HfPd₄Zn₅(1 0 1) surface in P4/mmm, No. 123, film thickness 9.1 Å; HSE06; density of states within about 0.2 eV of the Fermi level: 0.358 states/eV per atom
Hf₂NbVN₄ in Cm, No. 8; HSE06; density of states within about 0.4 eV of the Fermi level: 0.173 states/eV per atom